According to r2SCAN meta-GGA, BaMg(BF₄)F₃ [R3̄] has a magnetization M of 0.00 μB per atom.
At the DFT (PBE) level, Ce3Al2Si4 [Amm2] shows a magnetization M of 0.26 μB per atom.
According to DFT (PBE), GdScSb [P4/nmm] has a magnetization M of 2.34 μB per atom.
According to r2SCAN meta-GGA, K2ThO3 [C2/c] has a magnetization M of 0.00 μB per atom.
According to r2SCAN+rVV10, ZrCuSiP [P4/nmm] has a magnetization M of 0.00 μB per atom.
According to r2SCAN+U+rVV10, WRe₃N₄Cl₈ [C2] (remark: the magnetic order is undecided) has a magnetization M of 0.06 μB per atom.
At the DFT (PBE) level, Rb₃NaTe [Pm3̄m] shows a magnetization M of 0.00 μB per atom.
According to r2SCAN+U, CoSc₂RuO₆ [R3] has a magnetization M of 0.00 μB per atom.
At the r2SCAN meta-GGA level, Cr₂F₅ [C2/c] shows a magnetization M of 1.00 μB per atom.
At the r2SCAN meta-GGA level, RbCuF₄ [P4/mbm] shows a magnetization M of 0.00 μB per atom.
According to r2SCAN meta-GGA, K₂FeGeTe₄ [C2] has a magnetization M of 0.50 μB per atom.
At the DFT (PBE) level, ordered Hf₀.₅Zr₀.₅Re₂ [P3̄m1] shows a magnetization M of 0.00 μB per atom.
At the r2SCAN+U level, NaBiMnO₄ [P4/nmm] (remark: the magnetic order is undecided) shows a magnetization M of 0.43 μB per atom.
According to HSEsol, Rb₂AgP₃S₉ [P1] has a magnetization M of 0.00 μB per atom.
At the DFT (PBE) level, Ta₂Ni₂BP [P2₁/m] shows a magnetization M of 0.00 μB per atom.
According to r2SCAN meta-GGA, Lu3HfN4 [Pm-3m] has a magnetization M of 0.00 μB per atom.
According to vdW-DF-cx, PbSbO₂I [Cmcm] has a magnetization M of 0.00 μB per atom.
According to r2SCAN meta-GGA, CoNi₅Ir [Cm] has a magnetization M of 0.93 μB per atom.
According to DFT (PBE), TlOF [P4/nmm] has a magnetization M of 0.00 μB per atom.
According to r2SCAN meta-GGA, Ca₂BiVO₆ [Cmc2₁] has a magnetization M of 0.00 μB per atom.
At the r2SCAN meta-GGA level, V₃Si₅P [C2] shows a magnetization M of 0.00 μB per atom.
According to r2SCAN meta-GGA, thiospinel FeSc₂S₄ has a magnetization M of 0.00 μB per atom.
At the r2SCAN+rVV10 level, MoCl₄ [Cmmm] shows a magnetization M of 0.40 μB per atom.
At the r2SCAN meta-GGA level, Sc₃In₅Sn₄ [Pmmm] shows a magnetization M of 0.00 μB per atom.